| compound | symmetry | case | theory | remark | result |
|---|---|---|---|---|---|
| lanthanum iridium arsenide (LaIr2As2) | P4/nmm | r2SCAN-relaxed structure | DFT-HSE06 | - | ballistic conductance per unit area across the (001) plane 0.240 ×10¹⁵ S/m²; ballistic conductance per unit area across the (100) plane 0.396 ×10¹⁵ S/m²; ballistic conductance per unit area across the (110) plane 0.381 ×10¹⁵ S/m²; ballistic conductance per unit area across the (101) plane 0.383 ×10¹⁵ S/m²; ballistic conductance per unit area across the (111) plane 0.373 ×10¹⁵ S/m² |
| CH3N(C)CHCH2 on Al/Co-terminated CoAl(110) | - | - | optB88-vdW//rev-vdW-DF2 | the same calculation in rev-vdW-DF2 missed its lab check | formation energy E_f with respect to gaseous CH4, NH3 and H2 3.85 eV |
| methyl-modified amorphous SiO2 (SiOCH surrogate, 2.8 Si-CH3 and 1.4 OH groups/nm²) with O-H* converted to O-MoO2Br* by MoO2Br2 through HBr elimination | - | H2 adsorbed, supercell area 1.45 nm², p_gas = 10 Pa | transition-state theory on optB88-vdW//r²SCAN+rVV10 | not checked against measurements; one patch of a glass that a learned potential made; the slab may have a lower form | log10 θ_mol,eq (fractional, non-reactive) at 250 °C -7.1 |
| gaseous WH2F | - | name: fluorodihydridotungsten | ωB97M-V//ωB97X-D3(BJ) | the doublet is spin-contaminated, so the true gap may differ much | electronic spin-state splitting E_doublet − E_quartet 0.48 eV |
| ordered Ge0.25Si0.75 | P-4m2 | Al at the Si position, at the 2g position of the ordered alloy, a site surrounded by 2 Si and 2 Ge atoms at 2.38 Å on average, with chemical potentials set to their elemental values | DFT-HSE06 | not checked against measurements | defect formation energy E^f for a mid-gap Fermi level 0.56 eV; equilibrium charge state for a mid-gap Fermi level -1 e; energy of formation for net charge 0 with the electron chemical potential at the VBM 0.83 eV; energy of formation for net charge -1 with the electron chemical potential at the VBM 1.02 eV |
| the gas-phase dissociative ionization e⁻ + Zn(MeCp) → Zn + MeCp⁺ + 2 e⁻ | - | - | ωB97M-V//ωB97X-D3(BJ) | not checked against measurements; unsure, as CCSD(T) disagrees; a ground state's spin is unsure | Eth (thermochemical, 0 K) 8.53 eV |
| polar orthorhombic (Pca21) HfO2 with Sr on 6.25% of the cation sites and compensating vacancies on 3.12% of the O sites | - | (111) film at 0% biaxial strain, one quasi-random Hf30Sr2O62 cell | r²SCAN+rVV10 | - | effective coordination number of Sr 6.1; mean bond length at Sr sites 2.447 Å; effective coordination number of Hf 6.5; mean bond length at Hf sites 2.124 Å; effective coordination number of O 3.3; mean bond length at O sites 2.127 Å |
| wurtzite Al0.67Sc0.33N with As on 2.08% of the anion sites | - | stress-free, one quasi-random Al32Sc16N47As cell | r²SCAN+rVV10 | - | effective coordination number of Al 3.9; mean bond length at Al sites 1.908 Å; effective coordination number of Sc 4.0; mean bond length at Sc sites 2.086 Å; effective coordination number of N 3.8; mean bond length at N sites 1.948 Å |
| gas-phase dissociation Si(OMe)3(O2CH) → Si(OMe)3 + O2CH | - | - | r²SCAN-D4//ωB97X-D3(BJ) | not checked against measurements | bond dissociation energy D_0 5.04 eV |
| a bilayer of α-In2Se3 (fourfold side down) on α-In2Se3 (fourfold side up) sliding from AcBbA BcCaB to AcBbA CaAbC stacking | - | under a vertical pressure of 1 GPa, sites lettered from the bottom, anions in capitals | r²SCAN+rVV10 | not checked against measurements | magnitude of the electrostatic potential step across a lone α-In2Se3 layer on this lattice 1.364 V; 2D elastic stiffness c11 (single layer) 75.8 N/m; 2D elastic stiffness c12 (single layer) 30.2 N/m |
| ligand-exchange pathway from Pt(CH3)2(CO)2 + SiH2Cl2 to Pt(CH3)Cl(CO)2 + SiH2ClCH3 in the gas phase | - | - | PBE0-D3(BJ)//ωB97X-D3(BJ) | not checked against measurements | ΔH of reaction at 298 K -14.9 kJ mol⁻¹ |
| amorphous Si3N4 surface with 4.3 NH2 nm⁻² and 4.3 NH nm⁻² | - | reaction C5HF6O2* + H2 → Hhfac + H* at a full inhibitor layer of hexafluoroacetylacetone (enol) (bound by Hhfac + NH2* → C5HO2F6* + NH3; 1.7 per nm²), supercell area 1.16 nm², p_gas = 10 Pa | transition-state theory on HSE06-D3(BJ)//r²SCAN+rVV10 | r2SCAN+rVV10 missed its lab check on layers' densities and losses; its edge-sharing tetrahedra may be unusually reactive; one patch of a glass that a learned potential made; the slab has a lower form | Arrhenius activation energy of the reaction from the adsorbed state at 250 °C 2.06 eV; log10 of the rate constant from the adsorbed state in s⁻¹ at 250 °C -11.0; base-10 logarithm of the reverse rate coefficient in s⁻¹ at 250 °C -2.0; Ea,des of the gaseous product at 250 °C (Arrhenius) 0.51 eV; log10 k in s⁻¹ for the product desorption step at 250 °C 12.6; log10 of the reactive uptake coefficient at 250 °C -23.2 |
| the gas-phase dissociative electron attachment e⁻ + GaOI → GaO + I⁻ | - | - | PBE0-D3(BJ)//ωB97X-D3(BJ) | not checked against measurements | Eth (thermochemical, 0 K) -0.44 eV |
| short-circuited Ta(110)/wurtzite GaN(0001)/Ta(110) capacitor | - | 8 cation planes thick, bcc Ta strained to fit the film, single domain, planes counted from the interface that the polarization points away from | r²SCAN+rVV10 | not checked against measurements; an interface reacted | cation–anion polar displacement along the film normal in cation plane 7 0.67 Å; cation–anion polar displacement along the film normal in cation plane 8 -0.97 Å |
| pair of neutral Ge and W atoms in vacuum | - | lowest electronic state found, classical scattering, repulsive part of the potential, vs. center-of-mass energy | scalar-relativistic CCSD(T) | not checked against measurements; less sure, as one determinant describes the pair poorly | cross section for momentum transfer at an energy of 100 eV 4.59 Å² |
| molecule of O2 occupying an interstice in an amorphous oxide of In and Zn in the atomic ratio 1:1 | - | - | DFT-HSE06 | a learned potential made the glass; not checked against measurements, and a related check on crystals missed | site-to-site standard deviation of the 0/-2 thermodynamic transition level (sites beside voids) 0.32 eV; site-to-site standard deviation of the -1/-2 thermodynamic transition level (sites beside voids) 0.31 eV |